{"compound": "YScB2O6", "space_group": "R-3", "system": "neutral B-site vacancy, periodic cell with 40 atoms", "method": "PBEsol", "total magnetization of the cell [μB]": 2.999, "maximum local spin moment [μB]": 0.500}
{"compound": "Fe2TeSO8F2", "space_group": "C2", "method": "B3LYP", "computed largest gap near E_F [eV]": 3.822, "computed E_gap (HOMO-LUMO) [eV]": 3.822, "maximum local spin moment [μB]": 3.996}